Simulation summary

Calculations on Mn2FeSi (F-43m) with r2SCAN yield a net moment of 0.50 μB/atom.

With r2SCAN+rVV10, we obtain for Rb₂GeBr₆ (Fm3̄m, #225) a net moment of 0.00 μB/atom.

Calculations on Ba₃NiO₄ (R3̄, #148) with r2SCAN+U yield a net moment of 0.00 μB/atom.

Calculations on Nb₂Co₃Si (P6₃/mmc, #194) with r2SCAN (remark: the magnetic order is undecided) yield a net moment of 0.00 μB/atom.

With r2SCAN, we obtain for LiYRuH₆ (F4̄3m, #216) a net moment of 0.00 μB/atom.

Calculations on Zr₂CuAs (P2₁/m, #11) with r2SCAN yield a net moment of 0.00 μB/atom.

Calculations on AgScSe₂ (P2₁2₁2₁, #19) with r2SCAN yield a net moment of 0.00 μB/atom.

With r2SCAN, we obtain for ThMoSi₂ (Cmcm, #63) a net moment of 0.00 μB/atom.

With r2SCAN, we obtain for Ca₂Ce₂H₉ (I4/mmm, #139) (remark: the magnetic order is undecided) a net moment of 0.00 μB/atom.

With r2SCAN, we obtain for Pb₂HfZrO₆ (R3, #146) a net moment of 0.00 μB/atom.

Calculations on LiV(HPO₄)₂ (P2₁2₁2, #18) with r2SCAN+U+rVV10 (remark: the magnetic order is undecided) yield a net moment of 0.14 μB/atom.

With HSE06, we obtain for YAg₃P₂S₈ (C2/c, #15) a net moment of 0.00 μB/atom.